Calculated properties

According to r2SCAN, monoclinic Zr₄Sc₂C₃ [C2/m] has a formation energy per atom of -0.72 eV atom⁻¹.

At the PET-OMat-S (machine-learned potential) level, CuTa2Sb3 [P-4m2] shows a formation energy per atom of -0.03 eV atom⁻¹.

At the SCAN level, M-type lutetium tantalate (remark: doubtful: it includes the strain energy of another functional's geometry) shows a formation energy per atom of -3.55 eV atom⁻¹.

At the r2SCAN level, Rb2K2Na4Se3S [I4mm] shows a formation energy per atom of -1.30 eV atom⁻¹.

At the HSE06 level, trigonal Cd₂SeTe [P3m1] (remark: doubtful: it includes the strain energy of another functional's geometry) shows a formation energy per atom of -0.65 eV atom⁻¹.

According to r2SCAN, monoclinic Ti₂Cr₂C₃ [C2/m] has a formation energy per atom of -0.57 eV atom⁻¹.

According to LAK, trigonal CdSiTeO₆ [P312] has a formation energy per atom of -1.88 eV atom⁻¹.

At the HSE06 level, monoclinic RbK₃N₄F₂ [Cm] shows a formation energy per atom of -1.05 eV atom⁻¹.

According to PBEsol, tetragonal Zr₂InAl [P4/mmm] has a formation energy per atom of -0.44 eV atom⁻¹.

According to r2SCAN, tetragonal Y₄Zr₄Pb₃Sb [I4mm] has a formation energy per atom of -0.68 eV atom⁻¹.

At the TM level, tetragonal Ag₂CaSiTe₄ [I4̄2m] (remark: doubtful: it includes the strain energy of another functional's geometry) shows a formation energy per atom of -0.33 eV atom⁻¹.

At the r2SCAN level, In4P3Sb [Pmm2] shows a formation energy per atom of -0.31 eV atom⁻¹.

According to PBEsol, Zn2SnO4 [I-42m] has a formation energy per atom of -1.39 eV atom⁻¹.

According to LDA, orthorhombic Fe₃Ni₃Ga₂ [Fmmm] (remark: doubtful: it includes the strain energy of another functional's geometry) has a formation energy per atom of -0.15 eV atom⁻¹.

At the r2SCAN level, monoclinic ZrTeSeCl₂ [Cm] (remark: doubtful: it includes the strain energy of another functional's geometry) shows a formation energy per atom of -1.44 eV atom⁻¹.

At the PBEsol level, AgCuZnAl [F-43m] shows a formation energy per atom of -0.08 eV atom⁻¹.

At the SevenNet-0+D3(BJ) (machine-learned potential) level, trigonal Ba₃SrNb₂O₉ [P3̄m1] shows a formation energy per atom of -2.95 eV atom⁻¹.

At the PBEsol level, tetragonal In₂B₃N₅ [I4̄m2] shows a formation energy per atom of -0.25 eV atom⁻¹.

At the PET-OMAD-S (machine-learned potential) level, rhombohedral SnCd₃SeTe₃ [R3m] shows a formation energy per atom of -0.31 eV atom⁻¹.

According to PET-OMAD-S (machine-learned potential), ZrTi3Ge2 [I4mm] has a formation energy per atom of -0.73 eV atom⁻¹.

According to PBEsol, tetragonal Cu₂HgSiSe₄ [I4̄2m] has a formation energy per atom of -0.28 eV atom⁻¹.

According to r2SCAN+SOC, orthorhombic Au₂Ag₂In₃Sn₅ [Fmm2] has a formation energy per atom of -0.05 eV atom⁻¹.

At the LDA level, tetragonal In₃SbAs₂ [I4̄m2] shows a formation energy per atom of -0.16 eV atom⁻¹.

At the HSE06 level, Mn2CoZn [P4mm] shows a formation energy per atom of -0.02 eV atom⁻¹.

At the r2SCAN level, orthorhombic TlIn₄Br₅ [Immm] shows a formation energy per atom of -0.85 eV atom⁻¹.

According to rVV10, trigonal Zr₂SSeTe₂ [P3m1] has a formation energy per atom of -1.16 eV atom⁻¹.

According to r2SCAN, CaSc2Te3 [P-3m1] has a formation energy per atom of -1.49 eV atom⁻¹.

At the HSE06 level, cubic Nb₃Rh [Pm3̄n] (remark: doubtful: it includes the strain energy of another functional's geometry) shows a formation energy per atom of -0.41 eV atom⁻¹.

At the PBEsol level, tetragonal BaAgC₂ [P4/mmm] shows a formation energy per atom of 1.53 eV atom⁻¹.

According to PET-MAD-S 1.6+D3(BJ) (machine-learned potential), tetragonal Sr₂LaAgF₈ [I4/mmm] has a formation energy per atom of -3.84 eV atom⁻¹.

At the r2SCAN level, orthorhombic Sr₂CoO₃ [Immm] shows a formation energy per atom of -2.39 eV atom⁻¹.

According to LDA, CdZn3Se4 [Pmm2] has a formation energy per atom of -0.62 eV atom⁻¹.